Calculated properties

| Formula | System | Method | Remark | ΔE_seg (L9 → L6), <0 favourable [eV] |
|---|---|---|---|---|
| clean Si(001)-2×1 treated in a periodic cell of four dimers | neutral Pb atom on Si's site, surface cell area 1.18 nm² | RPBE//r2SCAN+rVV10 | r2SCAN+rVV10 missed its lab check | -0.04 |